| compound | case | method | remark | result |
|---|---|---|---|---|
| gaseous GaH(NMe2)2 | name: bis(dimethylamido)hydridogallium | PBE0-D3(BJ)//ωB97X-D3(BJ) | not checked against measurements | adiabatic ionization energy 7.30 eV |
| gaseous SiH2 | name: silylene | r2SCAN-D4//ωB97X-D3(BJ) | - | adiabatic ionization energy 8.87 eV |
| gaseous SiHF2 | name: difluorosilyl radical | ωB97M-V//ωB97X-D3(BJ) | - | adiabatic ionization energy 8.27 eV; AEA 1.82 eV |
| gaseous GaMe2(NMe2) | name: (dimethylamido)dimethylgallium | CCSD(T)//ωB97X-D3(BJ) | not checked against measurements | adiabatic ionization energy 7.57 eV |
| gaseous Pt(CO)(CNMe) | name: carbonyl(methyl isocyanide)platinum | ωB97M-V//ωB97X-D3(BJ) | not checked against measurements | adiabatic ionization energy 7.65 eV |
| gaseous In(MeCp) | name: (methylcyclopentadienyl)indium | PBE0-D3(BJ)//ωB97X-D3(BJ) | not checked against measurements; a structure keeps a stray imaginary mode | adiabatic ionization energy 7.40 eV |
| gaseous OsO2F | name: fluorodioxoosmium | ωB97M-V//ωB97X-D3(BJ) | not checked against measurements | adiabatic ionization energy 10.31 eV; E(neutral) − E(anion) with both at the neutral equilibrium geometry 2.38 eV; AEA 2.64 eV; anion vertical detachment energy 2.97 eV |
| gaseous IrS2 | name: iridium disulfide | PBE0-D3(BJ)//ωB97X-D3(BJ) | not checked against measurements; a ground state's spin is unsure | adiabatic ionization potential with rearrangement of the cation 8.85 eV |